Computed values

formula & space group & case & theory & remark & result \\
\hline
rhombohedral SiC$_{3}$ & R3m, No. 160 & ε$_{biax}$ = +0.75% in the (0001) plane & MEAM (force field) & - & V/N 7.3 A^3/atom \\
monoclinic W$_{2}$Mo$_{2}$S$_{5}$Te$_{3}$ & Cm, No. 8 & ε$_{biax}$ = -0.75% in the (010) plane & PBE+D3(BJ) & - & hole effective mass (harmonic mean over directions) 1.204 mₑ; E$_{strain}$ 1.062 meV atom⁻¹; average in-plane stress (tensile positive) -0.969 GPa \\
orthorhombic YSc$_{2}$Ga$_{2}$N$_{5}$ & Immm, No. 71 & - & PBEsol & - & crystal density 5.700 g/cm³; mean nearest-neighbour distance 2.173 Å; unit cell dimension a 3.153 Å; cell length b 4.566 Å; c lattice constant 15.71 Å; mean distance d$_{avg}$ of the 6 nearest atoms from the Ga site 2.231 Å \\
Mg2HgO3 & Immm & - & WC & doubtful: it includes the strain energy of another functional's geometry & E$_{f}$ -1.81 eV atom⁻¹ \\